Compound; Symmetry; System; Theory; Remark; Result
ferroelectric orthorhombic HfO2; -; Ta substituting for Hf neighboring Sc substituting for Hf, spin-1/2 center with charge -1 and roughly C1 symmetry; hybrid DFT (HSE06); the electron may be partly the host's own; "net unpaired spin on all hafnium atoms combined 0.06 electrons; net unpaired spin on all oxygen atoms combined 0.23 electrons; net unpaired spin on all scandium atoms combined 0.00 electrons; net unpaired spin on all tantalum atoms combined 0.71 electrons"
HfSiO4; #141; La substituting for Hf, spin-1/2 center with charge 0 and roughly C1 symmetry; PBEsol on HSE06 geometries; the defect's images may have set the spin's place; "net unpaired spin on all hafnium atoms combined -0.01 electrons; net unpaired spin on all lanthanum atoms combined 0.01 electrons; net unpaired spin on all oxygen atoms combined 1.01 electrons; net unpaired spin on all silicon atoms combined -0.01 electrons"
HfZrO4; #7; O monovacancy neighboring Y substituting for Zr, ferroelectric orthorhombic phase with alternating (001) planes of Hf and Zr, q = 0, S = 1/2, at the O site neighboring 1 Hf and 2 Zr at 2.11 Å on average, near-C1 symmetry; hybrid DFT (HSE06); -; "net unpaired spin on all hafnium atoms combined 0.26 electrons; net unpaired spin on all oxygen atoms combined 0.35 electrons; net unpaired spin on all yttrium atoms combined 0.20 electrons; net unpaired spin on all zirconium atoms combined 0.19 electrons"